When ordered BaSe<sub>0.5</sub>S<sub>0.25</sub>Te<sub>0.25</sub> (Pmmm, No. 47) is calculated with HSE06, the volume is 37 Å³ per atom.
We ran PBEsol+D3 on CsAgMgTe<sub>2</sub> (I-4m2, No. 119) (+3% uniaxial deformation along [100]) and found that its volume is 32 Å³ per atom.
We ran LDA on Sr<sub>3</sub>PbS<sub>4</sub> (P4/mmm, No. 123) and found that its volume is 26 Å³ per atom.
We ran WC on TiCu3 (Pmmn) (-2% uniaxial strain along [010]) and found that its density of states within about 0.2 eV of the Fermi level is 0.670 states/eV per atom.